Relaxed structures from a DFT study of Pt on Al's site in InAl3P4 (P-43m)

They can include metastable forms and reference structures, such as a clean host or a free molecule. Learned potentials proposed many of the starting structures, and made any amorphous part.

A periodic cell (Al35In12P48Pt, atomic moments summing to 0.6 μB), relaxed in r2SCAN with forces of up to 0.11 eV/Å left:
96
Lattice="5.5794 11.1589 5.5794 5.5794 5.5794 -11.1589 -5.5794 11.1589 -5.5794" pbc="T T T"
P 1.463 18.337 -15.216
Al 2.787 11.168 -13.948
Al -0.001 13.986 -13.946
Al 2.788 16.802 -13.922
P 4.12 12.61 -12.598
P 1.449 15.325 -12.611
P 1.574 20.734 -12.582
P 4.122 23.774 -12.609
Al 2.778 13.963 -11.162
In -0.024 16.825 -11.201
In 5.585 5.683 -11.098
In 5.549 11.107 -11.126
Al 2.875 19.495 -11.089
P 4.014 9.613 -9.756
P 1.448 12.624 -9.705
P 7.037 12.562 -9.686
P -1.458 15.32 -9.729
P 4.138 15.266 -9.702
P 1.467 18.185 -9.687
P 4.157 20.882 -9.676
P 7.041 23.801 -9.691
Al 2.788 5.641 -8.383
Pt 5.58 8.545 -8.377
Al 2.758 11.121 -8.388
Al -2.801 11.172 -8.366
Al 5.585 13.915 -8.369
Al -0.009 13.973 -8.383
Al 2.795 16.716 -8.37
Al 8.372 16.72 -8.364
Al 0.006 19.525 -8.371
Al 5.578 19.522 -8.37
Al 2.789 22.323 -8.37
P 4.124 7.159 -7.084
P 4.127 12.564 -7.057
P 6.994 20.886 -7.067
P 1.415 9.708 -7.035
P -1.463 12.633 -7.042
P 1.466 15.267 -7.032
P 7.029 15.269 -7.035
P 4.109 18.196 -7.043
P 9.687 18.203 -7.045
P 1.451 20.871 -7.037
P 4.109 23.804 -7.046
Al 2.78 2.815 -5.586
Al -2.795 8.4 -5.567
Al 2.76 8.39 -5.582
In 5.607 11.081 -5.635
In -0.014 11.176 -5.575
Al 2.803 13.915 -5.59
Al -2.766 13.993 -5.579
Al 8.377 13.957 -5.574
In 5.557 16.725 -5.594
In 0.032 16.757 -5.583
Al 2.786 19.538 -5.582
Al 8.281 19.517 -5.641
In 5.562 22.343 -5.591
P 7.033 12.593 -4.153
P 1.44 7.039 -4.124
P -1.472 9.738 -4.108
P 4.132 9.695 -4.133
P 1.472 12.602 -4.119
P -1.403 15.288 -4.128
P 4.115 15.27 -4.132
P 9.702 15.324 -4.122
P 1.464 18.217 -4.106
P 6.991 18.2 -4.141
P 4.11 20.883 -4.132
Al -0.006 2.795 -2.789
Al 2.782 5.585 -2.794
Al -0.011 8.377 -2.781
Al 2.804 11.142 -2.789
Al 0.031 13.947 -2.781
Al 5.585 13.943 -2.808
Al -2.759 16.689 -2.781
Al 2.791 16.737 -2.789
Al 0.003 19.547 -2.764
Al 5.551 19.535 -2.797
P 1.449 4.133 -1.457
P 4.129 7.03 -1.46
P 4.126 12.619 -1.464
P 7.038 15.307 -1.478
P 4.103 18.21 -1.452
P 1.477 9.678 -1.448
P -1.404 12.613 -1.431
P 1.467 15.292 -1.442
P 1.439 20.913 -1.417
Al 2.793 8.333 0.016
In 0.036 11.135 0.015
In 5.574 11.163 0.002
Al 2.798 13.948 0.005
In 5.569 16.744 -0.011
In 0.015 16.758 0.011
P 4.125 9.692 1.457
P 1.472 12.613 1.466
P 7.032 12.629 1.451
P 4.123 15.292 1.457

A periodic cell (Al35In12P48Pt, charge +2, atomic moments summing to 0.6 μB), relaxed in r2SCAN:
96
Lattice="5.5794 11.1589 5.5794 5.5794 5.5794 -11.1589 -5.5794 11.1589 -5.5794" pbc="T T T"
P 1.477 18.251 -15.211
Al 2.828 16.727 -13.894
P 4.123 12.59 -12.59
P 1.452 15.28 -12.61
P 4.12 23.762 -12.607
In 0.012 16.775 -11.186
In 5.556 5.62 -11.128
In 5.598 11.142 -11.134
Al 2.793 13.949 -11.147
Al 2.843 19.481 -11.134
P 1.451 12.612 -9.702
P 7.039 12.607 -9.692
P -1.463 15.305 -9.728
P 4.133 15.281 -9.705
P 1.459 18.192 -9.703
P 4.133 20.866 -9.701
P 7.037 23.772 -9.684
P 4.098 9.627 -9.643
Pt 5.581 8.376 -8.369
Al -2.805 11.17 -8.367
Al -0.001 13.972 -8.374
Al 5.585 13.952 -8.369
Al 2.795 16.727 -8.369
Al 0.009 19.526 -8.366
Al 5.58 19.521 -8.367
Al 2.785 22.302 -8.369
Al 8.372 22.305 -8.364
Al 5.575 25.104 -8.366
Al 2.75 11.173 -8.329
P 4.106 7.093 -7.101
P 7.066 9.617 -7.082
P 1.421 9.709 -7.034
P -1.468 12.627 -7.035
P 4.13 12.608 -7.046
P 1.46 15.277 -7.034
P 7.033 15.284 -7.033
P 4.109 18.201 -7.045
P 9.698 18.204 -7.033
P 1.449 20.861 -7.031
P 7.024 20.872 -7.03
P 4.113 23.775 -7.046
Al -2.802 8.371 -5.561
Al 2.758 8.42 -5.574
In 5.571 11.134 -5.61
In -0.013 11.184 -5.564
Al 2.794 13.946 -5.578
Al 8.364 13.945 -5.591
Al -2.758 14.004 -5.586
In 5.553 16.732 -5.601
In 0.026 16.764 -5.588
Al 2.783 19.532 -5.578
Al 8.318 19.492 -5.599
In 5.563 22.325 -5.578
P 1.456 7.031 -4.14
P -1.452 9.703 -4.119
P 4.136 9.694 -4.131
P 1.472 12.61 -4.122
P 7.042 12.589 -4.148
P -1.414 15.284 -4.126
P 4.12 15.282 -4.126
P 9.701 15.283 -4.124
P 1.46 18.21 -4.105
P 6.996 18.198 -4.128
P 4.105 20.875 -4.122
Al 2.794 5.594 -2.796
Al 0.009 8.367 -2.776
Al 2.803 11.159 -2.789
Al 0.034 13.948 -2.781
Al 5.575 13.937 -2.813
Al -2.751 16.739 -2.83
Al 2.788 16.738 -2.786
Al 8.327 16.729 -2.843
Al -0.006 19.538 -2.777
Al 5.544 19.534 -2.791
P 1.452 4.125 -1.456
P 4.126 7.037 -1.461
P 1.472 9.696 -1.459
P 4.128 12.62 -1.459
P 7.028 15.284 -1.465
P 4.104 18.206 -1.45
P -1.415 12.607 -1.448
P 1.469 15.284 -1.446
P 1.449 20.89 -1.421
Al 2.8 8.365 -0.001
In 0.034 11.145 0.018
In 5.578 11.163 0
Al 2.796 13.944 0.005
Al 8.366 13.95 -0.013
In 0.012 16.738 0.005
In 5.564 16.742 -0.011
P 4.127 9.699 1.456
P 1.47 12.616 1.47
P 7.034 12.627 1.455
P 4.129 15.284 1.454
Al 2.793 11.147 2.79
Al 5.576 13.95 2.784

A periodic cell (Al17In6P24Pt, charge +3), relaxed in HSE06:
48
Lattice="-5.5794 -5.5794 5.5794 -5.5794 5.5794 5.5794 -5.5794 0 -11.1589" pbc="T T T"
P -7.052 1.534 -7.084
Al -8.35 -2.696 -5.601
In -11.152 0.011 -5.577
In -5.513 0.028 -5.588
Al -8.407 2.88 -5.538
P -7.025 -1.416 -4.14
P -9.724 1.47 -4.135
P -9.72 -4.033 -4.04
P -12.622 -1.521 -4.031
Al -8.338 0.059 -2.86
Pt -11.171 -2.778 -2.767
Al -2.798 -0.006 -2.782
Al -11.17 2.808 -2.779
Al -5.588 2.796 -2.757
Al -13.994 0.05 -2.702
P -7.002 -4.104 -1.456
P -9.707 -1.521 -1.528
P -4.124 -1.456 -1.454
P -9.706 4.121 -1.452
P -15.314 -1.418 -1.417
P -12.62 1.474 -1.425
P -7.054 1.453 -1.447
Al -8.332 -2.86 0.041
In -11.188 0.011 0.011
In -5.592 -0.016 -0.015
In -0.085 0.029 0.023
Al -8.364 2.791 0.013
P -7.053 -1.448 1.447
P -9.686 1.431 1.441
P -9.716 -4.106 1.482
P -1.472 -1.456 1.473
P -12.616 -1.429 1.476
P -4.173 1.477 1.475
P -7.05 4.127 1.47
Al -2.835 -0.002 2.723
Al -5.588 -2.786 2.773
Al -8.375 -0.014 2.798
Al -11.135 2.796 2.766
Al -5.623 2.8 2.829
Al -13.924 0 2.878
P -7.043 -4.102 4.117
P -9.701 -1.448 4.145
P -4.146 -1.431 4.128
P -7.068 1.435 4.156
Al -8.423 -2.855 5.56
In -11.159 -0.015 5.608
Al -8.391 2.79 5.587
P -9.701 1.45 7.046

A periodic cell (Al17In6P24Pt, charge +2, net moment 1 μB), relaxed in HSE06:
48
Lattice="-5.5794 -5.5794 5.5794 -5.5794 5.5794 5.5794 -5.5794 0 -11.1589" pbc="T T T"
P -7.047 -1.45 -9.685
P -7.097 1.54 -7.094
Al -8.316 -2.726 -5.608
In -5.524 0.057 -5.64
In -11.167 -0.042 -5.543
Al -8.424 2.853 -5.55
P -6.988 -1.415 -4.171
P -9.65 -4.034 -4.053
P -9.724 1.447 -4.135
P -12.66 -1.536 -4.02
Al -8.321 0.032 -2.868
Pt -11.163 -2.809 -2.785
Al -2.79 -0.01 -2.791
Al -11.161 2.798 -2.79
Al -5.576 2.784 -2.784
Al -13.999 0.03 -2.714
P -9.66 -1.541 -1.557
P -6.976 -4.12 -1.469
P -4.114 -1.467 -1.462
P -7.043 1.447 -1.468
P -9.693 4.127 -1.473
P -12.6 1.451 -1.445
Al -8.314 -2.857 0.007
In -11.155 -0.043 -0.042
In -5.59 -0.021 -0.023
Al -8.363 2.785 -0.008
P -7.043 -1.462 1.441
P -12.605 -1.447 1.446
P -9.685 1.411 1.415
P -9.698 -4.114 1.454
P -4.183 1.46 1.469
P -7.044 4.114 1.461
Al -2.846 -0.004 2.74
Al -11.119 2.788 2.747
Al -5.588 -2.794 2.783
Al -13.893 -0.005 2.841
Al -8.37 -0.023 2.789
Al -5.623 2.789 2.83
P -7.045 -4.111 4.127
P -9.698 -1.463 4.133
P -4.137 -1.449 4.137
P -7.056 1.413 4.164
P -4.175 4.163 4.171
In -5.636 -5.521 5.636
Al -8.425 -2.852 5.574
In -11.146 -0.021 5.599
Al -8.377 2.785 5.589
P -9.7 1.449 7.048

A periodic cell (Al17In6P24Pt, net moment 1 μB), relaxed in HSE06:
48
Lattice="-5.5794 -5.5794 5.5794 -5.5794 5.5794 5.5794 -5.5794 0 -11.1589" pbc="T T T"
P -7.032 -1.4 -9.673
P -9.679 -1.438 -7.026
P -7.143 1.604 -7.005
Al -8.263 -2.765 -5.645
In -5.58 0.107 -5.647
In -11.153 -5.474 -5.511
In -11.185 -0.092 -5.517
Al -8.469 2.818 -5.504
P -6.975 -1.42 -4.171
P -9.591 -3.981 -4.147
P -12.653 -1.591 -4.074
P -9.746 1.41 -4.086
Pt -11.157 -2.894 -2.788
Al -13.952 -0.051 -2.765
Al -8.364 -0.052 -2.807
Al -2.787 -0.002 -2.785
Al -11.157 2.806 -2.787
Al -5.601 2.788 -2.8
P -9.664 -1.593 -1.494
P -12.568 1.412 -1.487
P -7.062 1.443 -1.473
P -9.702 4.178 -1.478
P -6.981 -4.111 -1.448
P -4.113 -1.459 -1.446
In -11.127 -0.09 -0.058
Al -8.317 -2.814 0.025
In -5.598 -0.003 -0.01
Al -8.383 2.806 -0.022
P -9.7 1.426 1.414
P -9.693 -4.113 1.464
P -7.02 -1.455 1.477
P -12.632 -1.436 1.457
P -4.172 1.468 1.457
P -7.041 4.121 1.454
Al -5.557 -2.788 2.808
Al -8.368 0.006 2.794
Al -13.919 0.066 2.786
Al -2.813 0.066 2.801
Al -11.126 2.795 2.76
Al -5.609 2.793 2.826
P -7.042 -4.11 4.125
P -9.716 -1.458 4.108
P -7.035 1.425 4.175
P -4.18 4.156 4.177
Al -8.418 -2.812 5.564
In -11.133 -0.004 5.596
Al -8.352 2.805 5.611
P -9.675 1.446 7.062

A periodic cell (Al17In6P24Pt, charge -1), relaxed in HSE06:
48
Lattice="-5.5794 -5.5794 5.5794 -5.5794 5.5794 5.5794 -5.5794 0 -11.1589" pbc="T T T"
P -7.01 -1.398 -9.671
Al -8.328 0.108 -8.331
P -9.628 -1.433 -7.036
P -7.083 1.636 -6.969
P -9.734 4.122 -6.991
Al -8.256 -2.809 -5.651
In -5.61 0.094 -5.617
In -11.11 -5.485 -5.525
In -11.183 -0.125 -5.53
Al -8.463 2.771 -5.487
P -9.636 -3.944 -4.171
P -6.987 -1.455 -4.147
P -9.749 1.367 -4.06
Pt -11.151 -2.806 -2.781
Al -13.905 -0.123 -2.807
Al -8.398 -0.124 -2.753
Al -2.784 -0.023 -2.778
Al -11.151 2.786 -2.778
Al -5.633 2.779 -2.808
P -12.553 1.366 -1.498
P -7.078 1.422 -1.467
P -9.709 4.182 -1.469
P -7 -4.117 -1.418
P -9.644 -1.649 -1.385
P -4.111 -1.474 -1.43
In -11.117 -0.122 -0.028
In -5.593 -0.006 0.002
Al -8.39 2.801 -0.02
Al -8.296 -2.811 0.101
P -9.704 1.43 1.432
P -4.141 1.462 1.445
P -9.701 -4.138 1.493
P -6.976 -1.457 1.526
P -12.672 -1.433 1.479
P -7.034 4.108 1.453
Al -5.511 -2.798 2.829
Al -8.361 0.011 2.801
Al -13.968 0.111 2.773
Al -11.138 2.779 2.787
Al -5.585 2.78 2.814
P -7.023 -4.137 4.108
P -9.744 -1.46 4.074
P -7.016 1.429 4.17
Al -8.428 -2.814 5.502
In -11.127 -0.009 5.596
Al -8.332 2.799 5.622
P -7.08 -1.651 6.988
P -9.649 1.423 7.068

A periodic cell (Al17In6P24Pt, charge -2, net moment 1 μB), relaxed in HSE06:
48
Lattice="-5.5794 -5.5794 5.5794 -5.5794 5.5794 5.5794 -5.5794 0 -11.1589" pbc="T T T"
P -7.025 -1.421 -9.685
Al -8.342 0.056 -8.31
P -9.669 -1.463 -7.021
P -7.066 1.545 -7.01
Al -8.32 -2.84 -5.595
In -5.642 0.05 -5.612
In -11.094 -5.531 -5.536
In -11.19 -0.088 -5.531
Al -8.412 2.738 -5.55
P -9.667 -4.036 -4.139
P -7.018 -1.471 -4.116
P -9.735 1.403 -4.081
Pt -11.157 -2.809 -2.786
Al -2.787 -0.003 -2.782
Al -11.157 2.781 -2.782
Al -5.604 2.785 -2.821
Al -8.402 -0.078 -2.742
P -12.58 1.404 -1.486
P -7.05 1.453 -1.465
P -9.71 4.163 -1.461
P -7.036 -4.124 -1.432
P -9.671 -1.561 -1.427
P -4.123 -1.457 -1.435
Al -8.351 -2.768 0.042
In -11.12 -0.086 -0.04
In -5.594 0.008 0.012
Al -8.39 2.801 -0.014
P -9.717 1.454 1.448
P -7.033 4.125 1.446
P -9.703 -4.144 1.46
P -12.643 -1.46 1.452
P -7.007 -1.452 1.511
P -4.121 1.456 1.452
Al -13.97 0.058 2.742
Al -5.554 -2.793 2.832
Al -8.37 0.025 2.798
Al -11.162 2.781 2.802
Al -5.574 2.787 2.793
P -7.031 -4.141 4.134
P -9.73 -1.459 4.084
P -7.015 1.453 4.142
P -4.133 4.109 4.132
Al -8.384 -2.77 5.555
In -11.137 0.007 5.58
Al -8.345 2.798 5.604
P -7.061 -1.56 7.019
P -9.685 1.455 7.059
Al -8.332 -0.078 8.332

A periodic cell (Al17In6P24Pt, charge -3), relaxed in HSE06:
48
Lattice="-5.5794 -5.5794 5.5794 -5.5794 5.5794 5.5794 -5.5794 0 -11.1589" pbc="T T T"
P -7.019 -1.443 -9.685
Al -8.343 0.004 -8.279
P -7.019 1.468 -7.059
P -9.678 4.093 -7.051
P -9.7 -1.492 -6.991
In -5.66 0.006 -5.603
Al -8.343 2.7 -5.61
Al -8.379 -2.878 -5.528
In -11.193 -0.058 -5.518
P -9.699 -4.112 -4.079
P -12.603 -1.495 -4.088
P -7.046 -1.488 -4.084
P -9.705 1.432 -4.1
Pt -11.153 -2.809 -2.782
Al -5.595 -2.797 -2.763
Al -2.784 0.008 -2.779
Al -11.15 2.764 -2.777
Al -8.396 -0.037 -2.724
P -9.695 -1.498 -1.474
P -12.596 1.432 -1.458
P -9.7 4.139 -1.451
P -7.051 -4.137 -1.441
P -4.121 -1.453 -1.433
P -7.015 1.479 -1.449
Al -8.392 -2.736 -0.014
In -11.106 -0.06 -0.046
In -16.642 0.008 0.044
In -5.582 0.012 0.027
Al -8.382 2.798 0.002
P -9.694 -4.149 1.436
P -12.599 -1.493 1.431
P -7.021 -1.458 1.5
P -4.094 1.443 1.465
P -9.715 1.468 1.475
P -7.024 4.13 1.455
Al -13.956 0.002 2.719
Al -11.143 -2.794 2.758
Al -5.579 -2.794 2.843
Al -8.362 0.029 2.803
Al -5.55 2.786 2.785
P -9.7 -1.461 4.105
P -7.008 1.473 4.125
P -7.029 -4.15 4.161
Al -8.327 -2.74 5.617
In -11.139 0.011 5.572
Al -8.342 2.798 5.602
P -9.708 1.475 7.052
Al -8.325 -0.038 8.325

A periodic cell (Al17In6P24Pt, charge +1, net moment 2 μB), relaxed in HSE06:
48
Lattice="-5.5794 -5.5794 5.5794 -5.5794 5.5794 5.5794 -5.5794 0 -11.1589" pbc="T T T"
P -7.029 -1.433 -9.693
P -9.678 -1.426 -7.052
P -7.06 1.569 -7.02
Al -8.316 -2.747 -5.636
In -11.16 -0.045 -5.571
In -5.561 0.045 -5.601
Al -8.424 2.834 -5.522
P -9.686 -4.011 -4.137
P -7.014 -1.441 -4.149
P -9.73 1.425 -4.113
Pt -11.162 -2.791 -2.787
Al -13.946 -0.033 -2.763
Al -8.376 -0.031 -2.816
Al -2.791 -0.015 -2.79
Al -11.16 2.795 -2.789
Al -5.609 2.785 -2.786
P -4.117 -1.467 -1.452
P -12.594 1.427 -1.467
P -7.066 1.431 -1.466
P -9.71 4.146 -1.466
P -7.008 -4.114 -1.447
P -9.688 -1.564 -1.446
In -11.16 -0.041 -0.01
In -5.589 -0.012 -0.014
Al -8.378 2.789 -0.013
Al -8.324 -2.838 0.054
P -9.699 1.432 1.434
P -4.153 1.464 1.449
P -9.711 -4.123 1.477
P -7.02 -1.456 1.469
P -12.641 -1.425 1.476
P -7.044 4.114 1.45
Al -5.552 -2.793 2.784
Al -8.37 -0.008 2.789
Al -13.956 0.053 2.819
Al -2.783 0.051 2.758
Al -11.14 2.788 2.774
Al -5.603 2.787 2.804
P -7.031 -4.12 4.101
P -9.72 -1.458 4.108
P -7.042 1.431 4.148
P -4.151 4.135 4.149
Al -8.417 -2.838 5.527
In -5.601 -5.534 5.595
In -11.149 -0.012 5.59
Al -8.363 2.79 5.593
P -7.056 -1.566 7.031
P -9.675 1.431 7.046

A periodic cell (Al17In6P24Pt, charge +1), relaxed in HSE06:
48
Lattice="-5.5794 -5.5794 5.5794 -5.5794 5.5794 5.5794 -5.5794 0 -11.1589" pbc="T T T"
P -7.056 -1.425 -9.673
P -7.145 1.558 -7.093
P -9.717 -1.459 -6.994
In -5.542 0.101 -5.686
Al -8.283 -2.749 -5.6
Al -8.459 2.832 -5.556
In -11.196 -5.477 -5.476
In -11.197 -0.084 -5.499
P -6.954 -1.4 -4.193
P -9.597 -4.023 -4.056
P -9.74 1.431 -4.123
P -12.7 -1.544 -3.997
Al -8.313 0.011 -2.866
Pt -11.163 -2.838 -2.792
Al -2.79 0.002 -2.79
Al -11.162 2.803 -2.79
Al -14.01 0.014 -2.714
P -9.625 -1.555 -1.583
P -6.953 -4.129 -1.473
P -4.113 -1.463 -1.464
P -12.583 1.434 -1.454
P -7.042 1.452 -1.48
P -9.685 4.15 -1.487
In -11.123 -0.086 -0.086
Al -8.301 -2.839 -0.022
In -5.602 -0.02 -0.027
Al -8.368 2.795 -0.018
P -9.685 -4.107 1.429
P -12.602 -1.459 1.416
P -7.038 -1.466 1.447
P -9.685 1.403 1.398
P -4.207 1.449 1.473
P -7.044 4.119 1.463
Al -11.109 2.788 2.735
Al -11.153 -2.797 2.772
Al -5.591 -2.793 2.806
Al -13.867 0.004 2.804
Al -8.372 -0.021 2.789
Al -2.87 0.006 2.778
Al -5.633 2.787 2.845
P -9.704 -1.471 4.129
P -7.056 -4.104 4.151
P -7.059 1.402 4.182
P -4.21 4.178 4.192
Al -8.439 -2.836 5.604
In -11.135 -0.02 5.602
Al -8.373 2.794 5.599
P -9.703 1.455 7.06

A periodic cell (Al17In6P24Pt, charge -1, net moment 2 μB), relaxed in HSE06:
48
Lattice="-5.5794 -5.5794 5.5794 -5.5794 5.5794 5.5794 -5.5794 0 -11.1589" pbc="T T T"
P -7.042 -1.427 -9.684
P -7.112 1.503 -7.061
P -9.718 -1.473 -7.002
Al -8.33 -2.807 -5.578
In -5.606 0.061 -5.649
Al -8.41 2.773 -5.579
In -11.133 -5.52 -5.514
In -11.198 -0.066 -5.51
P -9.626 -4.082 -4.097
P -12.664 -1.503 -4.053
P -7 -1.439 -4.148
P -9.725 1.437 -4.11
Pt -11.161 -2.845 -2.796
Al -8.354 -0.012 -2.796
Al -2.792 0.009 -2.788
Al -11.16 2.79 -2.79
P -7.009 -4.127 -1.461
P -9.661 -1.509 -1.526
P -4.121 -1.455 -1.452
P -12.596 1.439 -1.47
P -7.031 1.471 -1.47
P -9.698 4.15 -1.474
In -11.122 -0.066 -0.072
Al -8.355 -2.778 -0.026
In -5.594 0.003 -0.004
Al -8.381 2.8 -0.014
P -9.691 -4.126 1.428
P -12.601 -1.474 1.425
P -9.71 1.44 1.429
P -7.036 -1.456 1.465
P -4.15 1.454 1.464
P -7.042 4.127 1.453
Al -11.148 -2.793 2.762
Al -5.596 -2.79 2.818
Al -13.911 0.005 2.757
Al -8.371 0.012 2.789
Al -2.826 0.007 2.825
Al -11.148 2.791 2.771
Al -5.595 2.791 2.808
P -9.706 -1.457 4.113
P -4.161 4.138 4.146
P -7.051 -4.124 4.153
P -7.032 1.44 4.151
Al -8.387 -2.775 5.608
In -11.144 0.001 5.583
Al -8.36 2.801 5.596
P -9.714 1.475 7.05
Al -8.39 -0.007 8.376

A periodic cell (Al17In6P24Pt, net moment 3 μB), relaxed in HSE06:
48
Lattice="-5.5794 -5.5794 5.5794 -5.5794 5.5794 5.5794 -5.5794 0 -11.1589" pbc="T T T"
P -7.029 -1.451 -9.698
Al -8.365 0.006 -8.372
P -9.705 -1.447 -7.029
P -7.033 1.468 -7.039
In -11.155 -5.573 -5.571
Al -8.373 -2.781 -5.575
In -11.16 -0.005 -5.568
In -5.578 0.007 -5.582
Al -8.362 2.798 -5.574
P -9.708 -4.107 -4.107
P -12.607 -1.468 -4.102
P -7.039 -1.451 -4.12
P -9.703 1.456 -4.126
Pt -11.159 -2.792 -2.782
Al -5.579 -2.785 -2.788
Al -13.942 0.007 -2.779
Al -8.37 0.008 -2.793
Al -2.787 0.003 -2.786
Al -11.157 2.787 -2.786
P -7.029 -4.123 -1.452
P -15.273 -1.453 -1.452
P -9.704 -1.468 -1.469
P -4.119 -1.455 -1.451
P -7.034 1.46 -1.451
P -9.705 4.127 -1.452
P -12.613 1.46 -1.446
Al -8.368 -2.794 0.001
In -11.153 -0.004 -0.008
In -5.579 -0.002 0.002
Al -8.372 2.791 0.002
P -9.7 -4.123 1.458
P -7.036 -1.456 1.461
P -12.609 -1.444 1.458
P -9.703 1.455 1.46
P -4.126 1.459 1.461
P -7.035 4.125 1.457
Al -11.158 -2.788 2.789
Al -5.577 -2.788 2.796
Al -13.951 0.008 2.799
Al -8.367 0.002 2.793
Al -5.578 2.796 2.796
P -7.033 -4.121 4.13
P -9.699 -1.458 4.125
P -7.033 1.456 4.127
Al -8.365 -2.793 5.588
In -11.152 -0.001 5.583
Al -8.363 2.792 5.586
P -9.7 1.46 7.04

A periodic cell (Al17In6P24Pt, net moment 1 μB), relaxed in HSE06 with forces of up to 0.25 eV/Å left:
48
Lattice="-5.5794 -5.5794 5.5794 -5.5794 5.5794 5.5794 -5.5794 0 -11.1589" pbc="T T T"
P -7.039 -1.4 -9.669
P -9.678 -1.447 -7.015
P -7.13 1.605 -7.04
In -5.572 0.111 -5.66
Al -8.268 -2.773 -5.626
In -11.161 -5.481 -5.51
In -11.183 -0.101 -5.509
Al -8.461 2.816 -5.522
P -6.964 -1.415 -4.175
P -9.612 -4 -4.145
P -9.746 1.412 -4.095
Pt -11.169 -2.84 -2.785
Al -13.961 -0.05 -2.752
Al -8.354 -0.043 -2.812
Al -2.788 0.001 -2.785
Al -11.161 2.803 -2.787
Al -5.6 2.79 -2.808
P -6.976 -4.11 -1.45
P -9.638 -1.566 -1.479
P -12.567 1.409 -1.477
P -7.055 1.444 -1.478
P -9.699 4.178 -1.485
P -4.109 -1.46 -1.445
In -11.111 -0.082 -0.052
Al -8.309 -2.809 0.024
In -5.603 -0.01 -0.016
Al -8.375 2.809 -0.025
P -12.63 -1.436 1.443
P -9.684 1.431 1.417
P -9.694 -4.113 1.455
P -7.013 -1.456 1.478
P -4.184 1.459 1.456
P -7.043 4.123 1.458
Al -5.562 -2.789 2.814
Al -8.364 -0.002 2.799
Al -13.916 0.067 2.778
Al -2.824 0.06 2.8
Al -11.116 2.795 2.758
Al -5.613 2.787 2.83
P -7.047 -4.11 4.134
P -9.722 -1.458 4.109
P -7.04 1.417 4.184
P -4.19 4.152 4.179
Al -8.434 -2.819 5.565
In -11.137 -0.005 5.596
Al -8.354 2.801 5.616
P -7.091 -1.597 7.091
P -9.68 1.441 7.066

A periodic cell (Al17In6P24Pt, charge +3), relaxed in DD-RSH-CAM:
48
Lattice="-5.5794 -5.5794 5.5794 -5.5794 5.5794 5.5794 -5.5794 0 -11.1589" pbc="T T T"
P -7.059 1.539 -7.09
Al -8.35 -2.695 -5.6
In -11.155 0.006 -5.572
In -5.517 0.032 -5.593
Al -8.406 2.881 -5.539
P -7.026 -1.417 -4.138
P -9.722 1.473 -4.134
P -9.713 -4.027 -4.035
P -12.631 -1.526 -4.026
Al -8.339 0.059 -2.861
Pt -11.171 -2.778 -2.768
Al -2.798 -0.007 -2.782
Al -11.17 2.808 -2.779
Al -5.588 2.796 -2.759
Al -13.994 0.05 -2.7
P -7.004 -4.101 -1.458
P -9.698 -1.527 -1.534
P -4.122 -1.459 -1.456
P -9.704 4.118 -1.453
P -15.312 -1.419 -1.419
P -12.622 1.477 -1.426
P -7.057 1.457 -1.449
Al -8.332 -2.86 0.041
In -11.185 0.006 0.006
In -5.593 -0.016 -0.016
In -0.081 0.033 0.027
Al -8.365 2.79 0.014
P -9.685 1.431 1.442
P -9.714 -4.106 1.484
P -7.055 -1.451 1.451
P -1.473 -1.458 1.474
P -12.618 -1.428 1.478
P -4.172 1.48 1.477
P -7.052 4.124 1.472
Al -2.834 -0.002 2.722
Al -5.588 -2.786 2.775
Al -8.375 -0.014 2.798
Al -11.135 2.796 2.764
Al -5.623 2.801 2.831
Al -13.925 0 2.879
P -7.045 -4.102 4.115
P -9.698 -1.451 4.141
P -4.143 -1.432 4.125
P -7.069 1.435 4.155
Al -8.422 -2.855 5.56
In -11.158 -0.016 5.608
Al -8.39 2.789 5.586
P -9.698 1.454 7.048

A periodic cell (Al17In6P24Pt, charge +2, net moment 1 μB), relaxed in DD-RSH-CAM:
48
Lattice="-5.5794 -5.5794 5.5794 -5.5794 5.5794 5.5794 -5.5794 0 -11.1589" pbc="T T T"
P -7.049 -1.452 -9.684
P -7.104 1.545 -7.097
Al -8.316 -2.725 -5.608
In -5.526 0.06 -5.645
In -11.214 -5.518 -5.519
In -11.168 -0.046 -5.539
Al -8.424 2.854 -5.549
P -6.989 -1.415 -4.17
P -9.723 1.449 -4.134
P -9.644 -4.029 -4.05
P -12.666 -1.54 -4.014
Al -8.322 0.031 -2.869
Pt -11.163 -2.81 -2.785
Al -2.79 -0.01 -2.79
Al -11.161 2.798 -2.79
Al -5.576 2.784 -2.785
Al -13.999 0.03 -2.712
P -9.654 -1.546 -1.563
P -6.978 -4.118 -1.471
P -4.112 -1.47 -1.465
P -7.046 1.449 -1.47
P -9.691 4.124 -1.475
P -12.602 1.454 -1.446
Al -8.315 -2.857 0.006
In -11.154 -0.047 -0.046
In -5.591 -0.022 -0.024
Al -8.363 2.784 -0.008
P -7.046 -1.464 1.444
P -12.607 -1.448 1.449
P -9.684 1.411 1.416
P -9.696 -4.113 1.456
P -4.182 1.463 1.471
P -7.046 4.112 1.464
Al -2.846 -0.004 2.74
Al -11.119 2.788 2.746
Al -5.588 -2.794 2.784
Al -13.894 -0.004 2.842
Al -8.37 -0.022 2.789
Al -5.623 2.789 2.832
P -7.047 -4.11 4.125
P -9.695 -1.466 4.13
P -4.134 -1.45 4.133
P -7.058 1.413 4.164
P -4.174 4.162 4.17
Al -8.424 -2.852 5.575
In -11.145 -0.022 5.599
Al -8.377 2.785 5.589
P -9.697 1.451 7.05
